First-principles data

mTASK run on wolframite-type MgWO4 (P2/c), -0.5% biaxial strain in the (001) plane (remark: doubtful) finished: hole effective mass mh* harmonically averaged over directions = 2.518 m₀
GGA-PBEsol run on B4Fe2Ta (Immm) finished: density of states N(E) averaged over approximately EF ± 0.2 eV = 0.577 states/eV per atom, spin polarisation in the vicinity of the Fermi level = -56.44 %, max. atomic spin moment ms = 0.937 μ_B